{"compound": "InGaZnO4 (amorphous)", "system": "Ga atom (bonded to 4 O; 3.70 Å from the defect) at an O vacancy holding one H (charge +1; as H on metal; the missing O was bonded to 2 In and 1 Ga; nearest metals Ga at 1.8 Å, In at 2.2 Å, In at 3.0 Å, Ga at 3.7 Å and Ga at 3.7 Å)", "method": "DFT-r2SCAN", "remark": "not checked against measurements; a learned potential made the glass; without the cell's charged background, about 0.2 eV higher per unit of positive charge; with the core hole its sign may differ", "initial-state Ga 1s binding-energy shift (relative to its element's mean in the defect-free film) [eV]": -0.41, "initial-state Ga 1s binding-energy shift (relative to the same atom without the defect) [eV]": 0.04}
{"compound": "α-cristobalite SiO2 cut along the (101) plane and hydroxylated to 4.9 Q³ Si–OH groups per nm²", "system": "etch step (*O)Si(OH)3 + H3PO4(g) → *OH + Si(OH)3(OPO(OH)2)(g) (H3PO4 breaking the last Si-O back bond; once the site has reacted with 2 H2O), 1.63 nm² cell", "method": "HSE06-D3(BJ)//r²SCAN+rVV10 with a CCSD(T) cluster correction", "remark": "not checked against measurements", "adsorption energy before reaction (negative if bound) [eV]": -1.35, "reaction energy (from the separated reactants to the separated products) [eV]": 0.60}